Simulation summary

With DFT (r2SCAN), we obtain for lithium strontium phosphate [P31c, no. 159] a density of 3.57 g/cm³ and a cohesive energy of 5.52 eV/atom. Calculations on HgAl₂SiAs₄ [I4̄2m, no. 121] with r²SCAN+rVV10 yield a density of 5.22 g/cm³, an energy above competing phases of 23 meV/atom and a cohesive energy of 3.48 eV/atom. With optB86b-vdW, we obtain for LaSbTe₃ [R3m, no. 160] a density of 6.05 g/cm³ and an energy above competing phases of 137 meV/atom. With DFT (r2SCAN), we obtain for Na₄Ag₃Al₁₀Si₄ [P4/nmm, no. 129] a density of 3.31 g/cm³, an energy above competing phases of 26 meV/atom, a cohesive energy of 3.29 eV/atom and a states at Fermi level of 0.19 per eV per atom. Calculations on Cu3AsSe3S [Cm] with DFT (r2SCAN) yield a density of 5.41 g/cm³, an energy above competing phases of 13 meV/atom, a cohesive energy of 3.35 eV/atom and a states at Fermi level of 0.20 per eV per atom. With DFT (r2SCAN), we obtain for ScTiCuAl4Si [Pmm2] a density of 3.97 g/cm³, a cohesive energy of 4.38 eV/atom and a states at Fermi level of 0.329 per eV per atom. With r²SCAN+rVV10, we obtain for Cu₃TiTe₄ [P4̄3m, no. 215] a density of 6.22 g/cm³, an energy above competing phases of 8 meV/atom, a cohesive energy of 3.77 eV/atom and a states at Fermi level of 0.85 per eV per atom. With r²SCAN+rVV10, we obtain for Na2Pb3Cl8 [C2/m] a density of 4.15 g/cm³, an energy above competing phases of 86 meV/atom and a cohesive energy of 3.29 eV/atom. Calculations on Bi₉Te [R3m, no. 160] with r²SCAN+rVV10 yield a density of 9.59 g/cm³, an energy above competing phases of 56 meV/atom, a cohesive energy of 2.53 eV/atom and a states at Fermi level of 0.52 per eV per atom. With DFT (r2SCAN), we obtain for LuRuSi₃ [I4mm, no. 107] a density of 7.26 g/cm³, an energy above competing phases of 69 meV/atom, a cohesive energy of 5.54 eV/atom and a states at Fermi level of 0.36 per eV per atom. Calculations on PdPt₂ [P6₃/mmc, no. 194] with DFT (r2SCAN) yield a density of 18.12 g/cm³, an energy above competing phases of 28 meV/atom, a cohesive energy of 5.16 eV/atom and a states at Fermi level of 1.78 per eV per atom. With DFT (r2SCAN), we obtain for Pb₂BiCu₃O₇ [Pmmm, no. 47] a density of 9.06 g/cm³, an energy above competing phases of 152 meV/atom, a cohesive energy of 3.90 eV/atom and a states at Fermi level of 0.33 per eV per atom. With LAK, we obtain for K2LiVSi2 [P-4m2] a density of 2.12 g/cm³, an energy above competing phases of 328 meV/atom and a states at Fermi level of 0.12 per eV per atom. Calculations on KGaTe₂ [C2/c, no. 15] with r²SCAN+rVV10 yield a density of 4.31 g/cm³ and a cohesive energy of 3.06 eV/atom. Calculations on osmium digermanide [C2/m, no. 12] with DFT (r2SCAN) yield a density of 11.81 g/cm³, an energy above competing phases of -12 meV/atom, a cohesive energy of 5.32 eV/atom and a states at Fermi level of 0.09 per eV per atom. Experiment gives OsGe2 (C2/m) a density of 11.1 g/cm³ (monoclinic, pycnometric). With DFT (r2SCAN), we obtain for Sr₈MnGe [P4/nmm, no. 129] a density of 2.91 g/cm³, a cohesive energy of 2.32 eV/atom and a states at Fermi level of 0.44 per eV per atom. With r²SCAN+U, we obtain for NiPd₃O₆ [Pmc2₁, no. 26] a density of 7.16 g/cm³, an energy above competing phases of 66 meV/atom and a states at Fermi level of 0.21 per eV per atom. With DFT (r2SCAN), we obtain for MoCrAlB₂ [Cmcm, no. 63] a density of 6.27 g/cm³, a cohesive energy of 5.43 eV/atom and a states at Fermi level of 0.242 per eV per atom. With DFT (r2SCAN), we obtain for PtSi2 [Pa-3] a density of 8.21 g/cm³, an energy above competing phases of 202 meV/atom, a cohesive energy of 5.25 eV/atom and a states at Fermi level of 0.52 per eV per atom. With DFT (r2SCAN), we obtain for Th3N4 [I-43d] a density of 11.20 g/cm³, an energy above competing phases of 107 meV/atom and a cohesive energy of 7.02 eV/atom. Experimentally, Th3N4 (rhombohedral, R-3m) has a density of 10.5 g/cm³ (theoretical density). Calculations on Fe8Co3Au [P4/mmm] with DFT (r2SCAN) yield a density of 9.38 g/cm³, an energy above competing phases of 71 meV/atom, a cohesive energy of 4.63 eV/atom and a states at Fermi level of 0.46 per eV per atom. Calculations on TlBi [Pmma, no. 51] with r²SCAN+rVV10 yield a density of 10.91 g/cm³, an energy above competing phases of 26 meV/atom, a cohesive energy of 2.44 eV/atom and a states at Fermi level of 0.36 per eV per atom. With r²SCAN+rVV10, we obtain for CuMn₂P₂N₅ [Cmc2₁, no. 36] a density of 4.87 g/cm³, an energy above competing phases of 8 meV/atom and a cohesive energy of 4.77 eV/atom. With DFT (r2SCAN), we obtain for barium iridate [C2/c, no. 15] a density of 9.15 g/cm³, an energy above competing phases of 36 meV/atom, a cohesive energy of 5.33 eV/atom and a states at Fermi level of 0.40 per eV per atom. When it is measured, the density is 9.17 g/cm³ (6H, crystallographic density). Calculations on ScB12 [Fm-3m] with DFT (r2SCAN) yield a density of 2.86 g/cm³, an energy above competing phases of -18 meV/atom, a cohesive energy of 6.25 eV/atom and a states at Fermi level of 0.08 per eV per atom. Experimentally, it has a density of 2.836 g/cm³ (cubic, X-ray density). Calculations on Mg₃Te₂Br₂ [P3̄m1, no. 164] with r²SCAN+rVV10 yield a density of 3.75 g/cm³, an energy above competing phases of 276 meV/atom, a cohesive energy of 2.96 eV/atom and a states at Fermi level of 0.07 per eV per atom. Calculations on Mg3Sc4O8 [R-3m] with DFT (r2SCAN) yield a density of 3.88 g/cm³, an energy above competing phases of 195 meV/atom, a cohesive energy of 6.10 eV/atom and a states at Fermi level of 0.21 per eV per atom. Calculations on ZnGe₄P₂ [I4₁/amd, no. 141] with r²SCAN+rVV10 yield a density of 4.72 g/cm³, an energy above competing phases of 40 meV/atom and a cohesive energy of 3.69 eV/atom. With DFT (r2SCAN), we obtain for GdAl₂ [Fd3̄m, no. 227] a density of 5.73 g/cm³, an energy above competing phases of -101 meV/atom, a cohesive energy of 4.31 eV/atom and a states at Fermi level of 0.36 per eV per atom. As measured, it has a density of 5.689 g/cm³ (X-ray density). With DFT (r2SCAN), we obtain for YbFe₃NiSb₁₂ [R3̄, no. 148] a density of 7.24 g/cm³, an energy above competing phases of 269 meV/atom, a cohesive energy of 2.91 eV/atom and a states at Fermi level of 0.47 per eV per atom. With DFT (r2SCAN), we obtain for molybdenum oxytetrafluoride [P4/n, no. 85] a density of 3.62 g/cm³, an energy above competing phases of 8 meV/atom and a cohesive energy of 4.61 eV/atom. With DFT (r2SCAN), we obtain for Hf₇C₅Cl₄ [P3̄m1, no. 164] a density of 9.34 g/cm³, an energy above competing phases of 25 meV/atom, a cohesive energy of 6.93 eV/atom and a states at Fermi level of 0.43 per eV per atom.